First-principles data

* Ru2CrGe [Fm-3m]: r²SCAN total magnetic moment per atom 0.00 Bohr magnetons per atom
* InSb₃Se₆ [P2₁/m]: HSE06+D3 total magnetic moment per atom 0.00 Bohr magnetons per atom
* La3CrN5 [I4/mcm]: r2SCAN+rVV10 mean atomic volume 14.6 Å3/atom
* LiIr₃ [Imm2]: RPBE Ead of O using RPBE -0.48 eV, Ead of N using RPBE -1.04 eV
* Pb7Ga16CrTe16Se16 [C2]: HSEsol (remark: the magnetic order is undecided) total magnetic moment per atom 0.07 Bohr magnetons per atom
* In₂TeSe₄ (101) [I4/m]: r2SCAN+rVV10 surface energy per unit area 0.46 J/m2
* SrB₆ (110) [Pm-3m]: r²SCAN surface energy per unit area 2.37 J/m2
* BaGe₇P₁₂ [R-3]: r2SCAN+rVV10 total magnetic moment per atom 0.00 Bohr magnetons per atom